With DFT (PBEsol), we obtain for K2CdSnS4 (I-42m) (biaxially strained by +0.5% in the (110) plane) a lowest optical phonon frequency at Γ (imaginary shown as negative) of 66.04 cm⁻¹, an ε∞ (isotropic average) of 5.115 and a long-wavelength index of refraction (isotropic average) of 2.262.

Calculations on AlBAs2 (P-4m2) (biaxially strained by -1.5% in the (001) plane) with PET-MAD-S 1.6 (machine-learned potential) yield a lowest optical phonon frequency at Γ (imaginary shown as negative) of 88.99 cm⁻¹.

With MACE-MPA-0 (machine-learned potential), we obtain for Sc2HfRu2 (P-3m1) a lowest optical phonon frequency at Γ (imaginary shown as negative) of 112.7 cm⁻¹.

Calculations on TiNbMoAl (P4mm) (+3.6% shear strain between [001] and [110]) with SevenNet-0 (machine-learned potential) yield a lowest optical phonon frequency at Γ (imaginary shown as negative) of 119.9 cm⁻¹.

Calculations on YZr2NbO8 (I-4) with DFT (PBEsol) yield a lowest optical phonon frequency at Γ (imaginary shown as negative) of 103.5 cm⁻¹, an ε∞ (isotropic average) of 5.374, a long-wavelength index of refraction (isotropic average) of 2.318 and an optical anisotropy Δn (ne − no) of -0.055.

With DFT (r2SCAN), we obtain for LiNb3O8 (lithium triniobate) (Cm) (8 GPa) a lowest optical phonon frequency at Γ (imaginary shown as negative) of 77.26 cm⁻¹, an ε∞ (isotropic average) of 4.550 and a long-wavelength index of refraction (isotropic average) of 2.133.

With DFT (r2SCAN), we obtain for In2SnS (R-3m) a lowest optical phonon frequency at Γ (imaginary shown as negative) of 69.52 cm⁻¹.

Calculations on BaLaAuGa (F-43m) with DFT (PBEsol) yield a lowest optical phonon frequency at Γ (imaginary shown as negative) of 50.04 cm⁻¹.

Calculations on MoSi5Sn6 (P3m1) with MACE-MPA-0 (machine-learned potential) yield a lowest optical phonon frequency at Γ (imaginary shown as negative) of 22.29 cm⁻¹.

With PET-OMat-S+D3(BJ) (machine-learned potential), we obtain for ordered InP0.2As0.6Sb0.2 (R3m) a lowest optical phonon frequency at Γ (imaginary shown as negative) of 26.18 cm⁻¹.

With HSE06+D3(BJ), we obtain for AlSeF (C2/m) a lowest optical phonon frequency at Γ (imaginary shown as negative) of -78.75 cm⁻¹.

Calculations on ordered LiPbP0.5Sb0.5 (R3m) with DFT (PBEsol) yield a lowest optical phonon frequency at Γ (imaginary shown as negative) of 13.83 cm⁻¹.

Calculations on MoSbF6 (R-3) with DFT (r2SCAN) yield a lowest optical phonon frequency at Γ (imaginary shown as negative) of 101.8 cm⁻¹.

With DFT (r2SCAN), we obtain for orthorhombic barium disilicide (Pnma) (biaxially strained by -1.6% in the (010) plane) a lowest optical phonon frequency at Γ (imaginary shown as negative) of 53.88 cm⁻¹.

Calculations on Ti2AgCu (P4mm) (constrained to the Hf2AgCu lattice) with hybrid DFT (HSE06) yield a lowest optical phonon frequency at Γ (imaginary shown as negative) of 105.7 cm⁻¹.

Calculations on NaBiTi2O6 (sodium bismuth titanate) (Imm2) with DFT (r2SCAN) (remark: doubtful: two programs disagree under PBEsol) yield a lowest optical phonon frequency at Γ (imaginary shown as negative) of -70.94 cm⁻¹.

Calculations on L12 CrNi3 with DFT (r2SCAN) yield a lowest optical phonon frequency at Γ (imaginary shown as negative) of 221.1 cm⁻¹.

With r2SCAN+D3(BJ), we obtain for RbHS (rubidium hydrosulfide) (R3m) (3 GPa) a lowest optical phonon frequency at Γ (imaginary shown as negative) of 109.7 cm⁻¹, an ε∞ (isotropic average) of 3.027, a long-wavelength index of refraction (isotropic average) of 1.740 and an optical anisotropy Δn (ne − no) of -0.063.

With hybrid DFT (HSE06), we obtain for Sr2IrH5 (I4mm) (+3.6% [001] uniaxial strain, lateral dimensions fixed) a lowest optical phonon frequency at Γ (imaginary shown as negative) of 106.1 cm⁻¹.

With DFT (r2SCAN), we obtain for ordered In0.2Ga0.8As0.4P0.6 (R3m) (constrained to the InAl4As2P3 lattice) a lowest optical phonon frequency at Γ (imaginary shown as negative) of 46.01 cm⁻¹.

With PET-OMAD-S (machine-learned potential), we obtain for CdZr2Au3 (P4/mmm) a lowest optical phonon frequency at Γ (imaginary shown as negative) of 50.73 cm⁻¹.

With DFT (r2SCAN), we obtain for ordered ZnSe0.25Te0.75 (I-42m) a lowest optical phonon frequency at Γ (imaginary shown as negative) of 60.40 cm⁻¹, an ε∞ (isotropic average) of 7.551 and a long-wavelength index of refraction (isotropic average) of 2.748.

Calculations on Na2ZnO2 (R-3m) with DFT (r2SCAN) yield a lowest optical phonon frequency at Γ (imaginary shown as negative) of 102.0 cm⁻¹.

With DFT (PBEsol), we obtain for ordered Ge0.75Sn0.25O2 (Pmmm) a lowest optical phonon frequency at Γ (imaginary shown as negative) of 105.8 cm⁻¹, an average lattice thermal conductivity at 300 K of 22.01 W/mK and an average lattice thermal conductivity of the isotopically pure crystal at 300 K of 22.78 W/mK.

Calculations on Pb3SnSTe3 (R3m) (-1% uniaxial deformation along [0001]) with hybrid DFT (HSE06) yield a lowest optical phonon frequency at Γ (imaginary shown as negative) of -25.84 cm⁻¹.

With HSE03, we obtain for Mn2FeSi (F-43m) (remark: not the ground state; doubtful) a lowest optical phonon frequency at Γ (imaginary shown as negative) of 161.2 cm⁻¹.

Calculations on In6NP2As3 (P3m1) (biaxially strained by -1% in the (0001) plane) with DFT (PBEsol) yield a lowest optical phonon frequency at Γ (imaginary shown as negative) of 27.23 cm⁻¹.

Calculations on Cs2Rb2K3NaS4 (Fmm2) with DFT (PBEsol) yield a lowest optical phonon frequency at Γ (imaginary shown as negative) of 38.62 cm⁻¹, an ε∞ (isotropic average) of 3.680 and a long-wavelength index of refraction (isotropic average) of 1.918.

With DFT (PBEsol), we obtain for GaAl3N4 (P-4m2) a lowest optical phonon frequency at Γ (imaginary shown as negative) of 182.0 cm⁻¹, an average lattice thermal conductivity at 300 K of 114.2 W/mK, a lattice thermal conductivity perpendicular to the c axis at 300 K of 136.5 W/mK, a c-axis lattice thermal conductivity at 300 K of 69.37 W/mK and an average lattice thermal conductivity of the isotopically pure crystal at 300 K of 118.3 W/mK.

Calculations on K2ScInI4Br2 (P-1) with DFT (PBEsol) yield a lowest optical phonon frequency at Γ (imaginary shown as negative) of 28.55 cm⁻¹, an ε∞ (isotropic average) of 4.593 and a long-wavelength index of refraction (isotropic average) of 2.143.

With MACE-MPA-0 (machine-learned potential), we obtain for ordered Cs0.5K1.5AuSb (Pm) a lowest optical phonon frequency at Γ (imaginary shown as negative) of 31.17 cm⁻¹.

With SevenNet-0 (machine-learned potential), we obtain for Ag8SF6 (R-3) a lowest optical phonon frequency at Γ (imaginary shown as negative) of 13.50 cm⁻¹.